DFT results

ZnCdS2 (P-4m2) was studied in RPA@r2SCAN, where its mixing energy relative to ZnS and CdS in the F-43m structure equals 16.32 meV/atom.